{"formula": "a Ge dangling bond (backed by three Ge) near the interface of GeO2 on Ge(111)", "case": "0.8 Å into the Ge from interface 2", "xc": "HSE06 hybrid DFT", "remark": "one site in one model; this method failed its lab check on Si and SiC", "thermodynamic charge-state transition energy (0/-1) from the top of the germanium valence band [eV]": 0.16, "depth of the (0/-1) transition level below the Ge conduction band edge [eV]": 0.50, "defect level (0/-1) above E_V of a-GeO2 [eV]": 3.69, "separation between the amorphous GeO2 conduction-band edge and the 0/-1 trap level, E_C − E_t [eV]": 1.50}